Simulation summary

Li2NbO6Ta in R3, no. 146 by r²SCAN -> maximum directional lattice thermal conductivity at 300 K from the Boltzmann transport equation with r2SCAN 5.87 W/(m K)
Mg14CdZnO16 in P4/mmm by r²SCAN -> maximum directional lattice thermal conductivity at 300 K from the Boltzmann transport equation with r2SCAN 15.94 W/(m K)
garnet-type Ga3La3O12Sc2, temperature: 300 by r²SCAN -> maximum directional lattice thermal conductivity at 300 K from the Boltzmann transport equation with r2SCAN 6.78 W/(m K), direction-averaged phonon thermal conductivity of the isotopically pure crystal at 300 K from the Boltzmann transport equation with r2SCAN 6.82 W/(m K), relative weight of four-phonon processes in the scattering of heat-conducting phonons at 300 K (r2SCAN Boltzmann transport) 3.1 %, phonon mean free path at 50% cumulative lattice thermal conductivity at 300 K (BTE, r2SCAN) 184.7 nm, r2SCAN-BTE κ_l ∥ a at 300 K 6.78 W/(m K), r2SCAN lattice thermal conductivity κ_L in the b direction at 300 K from the phonon Boltzmann equation 6.78 W/(m K)
CuBe2AlO4 in P-3m1, temperature: 300 by r²SCAN -> maximum directional lattice thermal conductivity at 300 K from the Boltzmann transport equation with r2SCAN 104.34 W/(m K), direction-averaged phonon thermal conductivity of the isotopically pure crystal at 300 K from the Boltzmann transport equation with r2SCAN 90.74 W/(m K), relative weight of four-phonon processes in the scattering of heat-conducting phonons at 300 K (r2SCAN Boltzmann transport) 5.0 %, phonon mean free path at 50% cumulative lattice thermal conductivity at 300 K (BTE, r2SCAN) 56.6 nm, r2SCAN-BTE κ_l ∥ a at 300 K 104.34 W/(m K), r2SCAN lattice thermal conductivity κ_L in the b direction at 300 K from the phonon Boltzmann equation 104.34 W/(m K)
GeMgN2 in I-42d, no. 122, temperature: 300 by r²SCAN -> maximum directional lattice thermal conductivity at 300 K from the Boltzmann transport equation with r2SCAN 70.88 W/(m K), direction-averaged phonon thermal conductivity of the isotopically pure crystal at 300 K from the Boltzmann transport equation with r2SCAN 75.29 W/(m K), relative weight of four-phonon processes in the scattering of heat-conducting phonons at 300 K (r2SCAN Boltzmann transport) 1.8 %, phonon mean free path at 50% cumulative lattice thermal conductivity at 300 K (BTE, r2SCAN) 188.3 nm, r2SCAN-BTE κ_l ∥ a at 300 K 65.55 W/(m K), r2SCAN lattice thermal conductivity κ_L in the b direction at 300 K from the phonon Boltzmann equation 65.55 W/(m K)
MgZnSe2 in P-4m2 by r²SCAN+rVV10 -> maximum directional lattice thermal conductivity at 300 K from the Boltzmann transport equation with r2SCAN 15.88 W/(m K)
O2Pr2S in P-3m1, no. 164, temperature: 300 by r²SCAN+rVV10 -> maximum directional lattice thermal conductivity at 300 K from the Boltzmann transport equation with r2SCAN 17.73 W/(m K), direction-averaged phonon thermal conductivity of the isotopically pure crystal at 300 K from the Boltzmann transport equation with r2SCAN 15.94 W/(m K), relative weight of four-phonon processes in the scattering of heat-conducting phonons at 300 K (r2SCAN Boltzmann transport) 4.0 %, phonon mean free path at 50% cumulative lattice thermal conductivity at 300 K (BTE, r2SCAN) 80.7 nm, r2SCAN-BTE κ_l ∥ a at 300 K 17.73 W/(m K), r2SCAN lattice thermal conductivity κ_L in the b direction at 300 K from the phonon Boltzmann equation 17.73 W/(m K)
AgAlBe2O4 in R-3m, no. 166, temperature: 300 by r²SCAN -> maximum directional lattice thermal conductivity at 300 K from the Boltzmann transport equation with r2SCAN 85.32 W/(m K), direction-averaged phonon thermal conductivity of the isotopically pure crystal at 300 K from the Boltzmann transport equation with r2SCAN 67.26 W/(m K), relative weight of four-phonon processes in the scattering of heat-conducting phonons at 300 K (r2SCAN Boltzmann transport) 7.0 %, phonon mean free path at 50% cumulative lattice thermal conductivity at 300 K (BTE, r2SCAN) 41.1 nm, r2SCAN-BTE κ_l ∥ a at 300 K 85.32 W/(m K), r2SCAN lattice thermal conductivity κ_L in the b direction at 300 K from the phonon Boltzmann equation 85.32 W/(m K)